According to r2SCAN, the (11-20) surface of Rh2Co5Ni in R3m (3.8 Å film) has a work function of 4.38 eV. At the rVV10 level, an atomically thin sheet of rhombohedral MnNiSTe in R3m (3-layer-thick film) (remark: doubtful) shows a work function of 4.85 eV.